[rVV10] ordered CdI1.25Br0.75 in Pm, No. 6 (remark: doubtful: it relaxed to a cell whose proportions differ from the given one's by over 8%): formation energy = -0.99 eV per atom